When K4TeO5 [I4] is calculated with r²SCAN shifted to the HSE06 gap, the refractive index in the long-wavelength limit is 1.67, the ε<sub>∞</sub> is 2.78, the index of refraction at 589 nm is 1.70, the long-wavelength refractive-index anisotropy is 0.078, the refractive-index anisotropy at 589 nm is 0.090 and the Abbe number is 33. When triclinic C<sub>26</sub>H<sub>36</sub>Al<sub>2</sub>Cl<sub>6</sub>N<sub>2</sub> [P-1, no. 2] is calculated with r²SCAN+rVV10 shifted to the HSE06 gap, the refractive index in the long-wavelength limit is 1.74, the ε<sub>∞</sub> is 3.02, the index of refraction at 589 nm is 1.58, the long-wavelength refractive-index anisotropy is 0.155, the refractive-index anisotropy at 589 nm is 0.425 and the photon energy at which the direct absorption coefficient reaches 1 μm⁻¹ is 1.93 eV. When orthorhombic K1 O4 Pt2 Rb1 [Amm2, no. 38] is calculated with r²SCAN shifted to the HSE06 gap, the refractive index in the long-wavelength limit is 2.89, the ε<sub>∞</sub> is 8.34, the long-wavelength refractive-index anisotropy is 2.567, the refractive-index anisotropy at 589 nm is 2.008, the photon energy at which the direct absorption coefficient reaches 1 μm⁻¹ is 1.35 eV and the calculated excess of the optical onset over the energy gap is 0.01 eV. We ran r²SCAN shifted to the HSE06 gap on monoclinic Bi1 O4 Ta1 [C2/c, no. 15] and found that its refractive index in the long-wavelength limit is 2.18, its ε<sub>∞</sub> is 4.75, its index of refraction at 589 nm is 2.26, its long-wavelength refractive-index anisotropy is 0.308, its refractive-index anisotropy at 589 nm is 0.343 and its Abbe number is 21. We ran r²SCAN+rVV10 shifted to the HSE06 gap on CsTl2AsCl6 [R-3] and found that its refractive index in the long-wavelength limit is 1.97, its ε<sub>∞</sub> is 3.87, its index of refraction at 589 nm is 2.04, its long-wavelength refractive-index anisotropy is 0.004, its refractive-index anisotropy at 589 nm is 0.006 and its Abbe number is 18. When trigonal Cl9 P2 Rb3 [P-3m1, no. 164] is calculated with r²SCAN+rVV10 shifted to the HSE06 gap, the refractive index in the long-wavelength limit is 2.10, the ε<sub>∞</sub> is 4.40, the index of refraction at 589 nm is 2.29, the long-wavelength refractive-index anisotropy is 0.005, the refractive-index anisotropy at 589 nm is 0.018 and the photon energy at which the direct absorption coefficient reaches 1 μm⁻¹ is 2.63 eV. We ran r²SCAN shifted to the HSE06 gap on orthorhombic Al1 F6 Tl1 Zn1 [Imma, no. 74] and found that its refractive index in the long-wavelength limit is 1.55, its ε<sub>∞</sub> is 2.41, its index of refraction at 589 nm is 1.57, its long-wavelength refractive-index anisotropy is 0.009, its refractive-index anisotropy at 589 nm is 0.010 and its Abbe number is 57. We ran r²SCAN+rVV10 shifted to the HSE06 gap on K2SiSe3 [C2/m] and found that its refractive index in the long-wavelength limit is 2.04, its ε<sub>∞</sub> is 4.18, its index of refraction at 589 nm is 2.13, its long-wavelength refractive-index anisotropy is 0.106, its refractive-index anisotropy at 589 nm is 0.127 and its Abbe number is 17. We ran r²SCAN+rVV10 shifted to the HSE06 gap on orthorhombic Cs1 Mg1 Pu1 S3 [Cmcm, no. 63] and found that its refractive index in the long-wavelength limit is 2.00, its ε<sub>∞</sub> is 4.00, its index of refraction at 589 nm is 2.06, its long-wavelength refractive-index anisotropy is 0.136, its refractive-index anisotropy at 589 nm is 0.160 and its Abbe number is 24. When monoclinic C<sub>6</sub>H<sub>9</sub>Cl<sub>3</sub>O [P2<sub>1</sub>/c, no. 14] is calculated with r²SCAN+rVV10 shifted to the HSE06 gap, the refractive index in the long-wavelength limit is 1.62, the ε<sub>∞</sub> is 2.62, the index of refraction at 589 nm is 1.63, the long-wavelength refractive-index anisotropy is 0.058, the refractive-index anisotropy at 589 nm is 0.062 and the Abbe number is 58. When trigonal F6 Na1 Rb1 Sn1 [P-31c, no. 163] is calculated with r²SCAN shifted to the HSE06 gap, the refractive index in the long-wavelength limit is 1.35, the ε<sub>∞</sub> is 1.83, the index of refraction at 589 nm is 1.36, the long-wavelength refractive-index anisotropy is 0.005, the refractive-index anisotropy at 589 nm is 0.005 and the Abbe number is 91. We ran r²SCAN shifted to the HSE06 gap + spin-orbit coupling on monoclinic Bi1 Ga1 In2 S6 [C2/c, no. 15] and found that its refractive index in the long-wavelength limit is 2.70, its ε<sub>∞</sub> is 7.28, its index of refraction at 589 nm is 3.25, its long-wavelength refractive-index anisotropy is 0.135, its refractive-index anisotropy at 589 nm is 0.417 and its photon energy at which the direct absorption coefficient reaches 1 μm⁻¹ is 2.08 eV.